DFT results

## tetragonal FePt3 (I4/mmm)
PBEsol results
remark: doubtful
spin-orbit-induced magnetic anisotropy energy (positive for an easy axis): -0.139 meV per atom
K_MCA (> 0 for an easy axis): -1.555 MJ/m³
measured: FePt3 (chemically disordered, Fm-3m): magnetic anisotropy constant = 0.006 MJ/m³ (film, uniaxial Ku, disordered by ion irradiation)

## tetragonal Ag2GaO4 (I4_1/a)
r²SCAN results
atomic volume: 11.5 Å³/atom

## La6C2BiSb (Fm-3m)
HSE06 results
computed bandgap energy: 0.00 eV

## orthorhombic GaAl5As6 (Pmm2), -1.2% biaxial strain in the (001) plane
GFN1-xTB (tight binding) results
atomic volume: 21.8 Å³/atom

## rhombohedral Sr3Al2O6 (R-3c)
r²SCAN results
bulk modulus: 74 GPa

## hexagonal Mg2ZnBN3 (P6_3/mmc), -2.25% biaxial strain in the (0001) plane, other dimensions held
r²SCAN results
hole effective mass (harmonic mean over directions): 0.478 m_e
energy relative to the unstrained structure: 12.34 meV per atom
mean in-plane normal stress in the tension-positive convention: -7.417 GPa

## cubic Rb2LiAlH6 (Fm-3m)
HSE06 results
computed bandgap energy: 3.29 eV

## ZnIn2GeAs4 (I-42m), on the lattice of ZnIn2SnAs4
SG4 results
elastic modulus C44: 37.86 GPa
Voigt-Reuss-Hill Poisson ratio ν_VRH: 0.247
aggregate compressional wave velocity VP: 4.068 km/s
speed of sound (shear waves, polycrystal): 2.359 km/s
θD from the mean sound velocity: 261.3 K

## tetragonal U2Fe2Sn (P4/mbm)
PBEsol+SOC results
DOS near EF (about ±0.2 eV): 1.310 states/eV per atom

## CuAsSeTe (R-3m)
PET-OMat-S+D3(BJ) (machine-learned potential) results
formation enthalpy: 0.01 eV atom⁻¹

## tetragonal Rb2SBr4 (I4/mmm), +4.5% shear strain between [100] and [001]
HSE06 results
nearest-neighbor distance averaged over all atoms: 2.790 Å
shortest Rb–neighbor distance in the first coordination shell: 3.522 Å
distance from Rb to its farthest first-shell neighbor: 3.634 Å

## triclinic NO2 (P-1), at 1.5 GPa
r2SCAN+D3(BJ) results
remark: doubtful
conduction-band effective mass: 2.71 m_e